Calculated properties

- ZrPt$_{2}$Se$_{6}$ (P$\bar{3}$m1), Hf substitutional on Zr, 1 in every 4 substituted: PET-OMat-S (machine-learned potential) (remark: doubtful: it includes the strain energy of another functional's geometry) substitution energy 0.04 eV
- Ti$_{3}$S$_{4}$Se$_{2}$ (P3m1), P substitutional on Se (site 2 of 2), 1 in every 8 substituted: SevenNet-0 (machine-learned potential) (remark: doubtful: it includes the strain energy of another functional's geometry) substitution energy 1.28 eV
- V$_{3}$Mo$_{5}$ (P4/mmm), Ti substitutional on vanadium (site 1 of 2), 1 in every 12 substituted: r²SCAN substitution energy 0.03 eV
- SrBiNO$_{5}$ (P1), Sb substitutional on Bi, 1 in every 4 substituted: PBEsol+D3(BJ) (remark: doubtful: it includes the strain energy of another functional's geometry) substitution energy -0.29 eV
- Ge$_{3}$Si (Pmc2$_{1}$), Ga substitutional on Ge (site 3 of 3), 1 in every 24 substituted: HSE06 (remark: doubtful: it includes the strain energy of another functional's geometry) substitution energy 0.48 eV
- Mg3In (P63/mmc), Ge substituting for In, 1 in 12: PBEsol (remark: doubtful) substitution energy 0.06 eV
- Bi$_{2}$MoO$_{6}$ (P4$_{2}$/mnm), vanadium substitutional on Mo, 1 in every 4 substituted: PBEsol substitution energy 0.47 eV
- Ti$_{3}$TaIn$_{2}$C$_{2}$ (P3m1), W substitutional on Ta, 1 in every 4 substituted: vdW-DF2 (remark: doubtful: it includes the strain energy of another functional's geometry) substitution energy 0.90 eV
- MAX-phase Ti$_{2}$GaN, Pb substitutional on Ti, 1 in every 16 substituted: r²SCAN substitution energy 5.28 eV
- Ca$_{3}$PdGa$_{3}$Ge$_{2}$ (P31m), Sn substitutional on Ge, 1 in every 6 substituted: HSE06 substitution energy 0.32 eV
- copper(I) tetracyanoborate (P$\bar{4}$3m), Ti substitutional on Cu, 1 in every 4 substituted: OFR2 (remark: doubtful: it includes the strain energy of another functional's geometry) substitution energy -0.39 eV
- PtTeCl$_{2}$ (P2$_{1}$/m), Bi substitutional on Pt, 1 in every 8 substituted: vdW-DF-cx (remark: doubtful: it includes the strain energy of another functional's geometry) substitution energy -0.27 eV
- baddeleyite (zirconia), Rh substitutional on Zr, 1 in every 8 substituted: LDA (remark: doubtful: it includes the strain energy of another functional's geometry) substitution energy 9.93 eV
- Ca$_{2}$AgIn (Fm$\bar{3}$m), Au substitutional on Ag, 1 in every 8 substituted: vdW-DF-cx (remark: doubtful: it includes the strain energy of another functional's geometry) substitution energy -0.84 eV
- zinc metasilicate (Ibam), Co substitutional on Si, 1 in every 8 substituted: PBEsol substitution energy 7.40 eV
- LaPd$_{4}$Ag$_{2}$ (I4/mmm), Cu substitutional on Ag, 1 in every 8 substituted: HSE06 substitution energy -0.02 eV
- Fe3Al (Fm-3m), Zn substituting for Fe (next to 8 Fe), 1 in 24: r²SCAN substitution energy 0.53 eV
- β-ZnP2 (P21/c), Al substituting for Zn (site 1 of 2), 1 in 8: r²SCAN+D3(BJ)-ATM+SOC substitution energy 0.44 eV
- Ba$_{4}$Au$_{3}$Zn (Pmm2), In substitutional on Zn, 1 in every 4 substituted: HSE06 substitution energy -0.43 eV
- Sn$_{3}$Si$_{5}$ (I$\bar{4}$2m), In substitutional on Sn (site 2 of 2), 1 in every 15 substituted: MACE-MPA-0 (machine-learned potential) substitution energy 0.39 eV
- MgSnPAs (I2$_{1}$2$_{1}$2$_{1}$), In substitutional on Mg, 1 in every 10 substituted: r²SCAN+D3(BJ) substitution energy 1.64 eV
- TiMnAl$_{2}$ (P4/mmm), Re substitutional on Mn, 1 in every 8 substituted: PBEsol substitution energy 0.58 eV
- Y$_{3}$SbO$_{7}$ (Cmcm), Ge substitutional on Sb, 1 in every 4 substituted: HSE06 (remark: doubtful: it includes the strain energy of another functional's geometry) substitution energy 1.89 eV
- Ir$_{3}$RhAl$_{4}$ (I4/mmm), Ge substitutional on Al, 1 in every 16 substituted: AM05 (remark: doubtful: it includes the strain energy of another functional's geometry) substitution energy 2.09 eV